With DFT-HSE06, we obtain for nitrogen adatom on a free-standing trigonal-prismatic (2H) MoSe₂ monolayer (remark: the same atoms are lower as another defect; such sites, shapes and spins missed their lab check) a N–Se bond length to the nearest neighbor (q = +1) of 1.74 angstrom, a z(N) − z(outer atomic plane), charge state q = +1 of 0.29 angstrom, a N Bader charge, charge state +1 of -0.97 e, a spin magnetic moment per supercell, charge state 0 of 1 μ_B, a N–Se bond length to the nearest neighbor (q = 0) of 1.76 angstrom and a z(N) − z(outer atomic plane), charge state q = 0 of 0.36 angstrom. Calculations on interstitial N in wurtzite CdSe [P63mc] with DFT-HSE06 yield a nearest-neighbor N-Se distance (charge state +1) of 1.74 angstrom, a nearest-neighbor N-Se distance (charge state 0) of 1.82 angstrom and a nearest-neighbor N-Se distance (charge state -1) of 1.90 angstrom.